DFT results

At the LDA level, monoclinic Ag$_{2}$Ca$_{2}$ClITe$_{2}$ (C2/m, no. 12) (remark: doubtful: it includes the strain energy of another functional's geometry) shows an energy of mixing from CaAgTeI and CaAgTeCl in the R-3m structure of 20.44 meV/atom.